DFT results

compound	symmetry	system	method	remark	density of states within about 0.4 eV of the Fermi energy [states/eV per atom]
hexagonal Ta$_{3}$Ti$_{3}$BSi$_{2}$	No. 189	1 + 1 superlattice	rSCAN	doubtful	0.628
tetragonal HfVCN	No. 123	-	PBE	doubtful	0.630
orthorhombic Ti$_{2}$W$_{2}$CN	No. 44	-	PBE	-	0.711
trigonal HfNbCN	No. 156	-	r2SCAN+rVV10	-	0.171